DFT results

Calculations on an O atom (bonded to 1 In and 2 Zn; 2.67 Å from the defect) at interstitial H (charge -1; as H on metal; nearest metals Zn at 1.6 Å, In at 2.0 Å, In at 2.7 Å, Zn at 2.7 Å and Zn at 2.8 Å) in non-crystalline In-Zn oxide of metal composition In:Zn = 1:1 with LAK on r2SCAN geometries (remark: such values missed their lab check; a learned potential made the glass; usually not the lowest form at this charge; includes a lasting rearrangement of the glass) yield a C_Q (e²qQ/h) of ¹⁷O of 5.03 MHz.
With r2SCAN on r2SCAN+rVV10 geometries, we obtain for P3̅m1 HfS₂ with Re at 1.7×10²¹ cm⁻³ on 11.1% of Hf sites (bulk layered crystal, periodic array of neutral dopants, at the undoped r2SCAN+rVV10 lattice, no spin-orbit coupling) (remark: not checked against measurements) a mean position of the majority-spin Re d level within the valence band, referenced to E_v of -0.13 eV, a bottom of the majority-spin Re d level in the valence band (above the valence band edge) of -0.47 eV, a top of the majority-spin Re d level in the valence band above the valence band edge of 0.11 eV, an occupation of the Re d state in the valence band, majority-spin channel of 100 % and a share on Re of the majority-spin Re d level in the valence band of 45 %.